At the r2SCAN on r2SCAN+rVV10 geometries level, a C atom (in C5H8O2; bonded to 2 C and O) of reacted acetylacetone (enol) (turned into C6H11O2 (with CH3 from the slab, on Si)) on α-cristobalite SiO2(101) with 4.9 Si-CH3 per nm² (coverage 0.61 per nm²) (remark: other products may be lower) shows a ground-state Bader charge of C of 0.28 e, a final-state Bader charge of C, including the core-hole charge of -0.61 e and an increase in the adsorbate's Bader electron population with the core hole (an overestimate of the charge transfer) of 0.21.